DFT results

When Al(CH3)2Cl/Rh(100) is calculated with rev-vdW-DF2 (remark: some starts fell apart, so it may be short-lived), the shortest bond from adsorbate Al to surface Rh is 2.43 Å, the shortest bond from adsorbate C to surface Rh is 2.15 Å, the shortest bond from adsorbate Cl to surface Rh is 2.57 Å, the longest Al-C bond length within the adsorbate is 2.35 Å and the Al-Cl bond length within the adsorbate is 2.23 Å.